Calculated properties

Q: What does r2SCAN meta-GGA give for Bi$_{2}$Cr$_{2}$Ca in P2$_{1}$/m, #11?
A: The magnetic moment per atom is 0.00 Bohr magnetons per atom.

Task: estimate the DFT (PBEsol) result for Al$_{2}$Mn$_{3}$VC$_{2}$ in P6$_{3}$/mmc, #194 (remark: the magnetic order is undecided).
Answer: magnetic moment per atom 0.00 Bohr magnetons per atom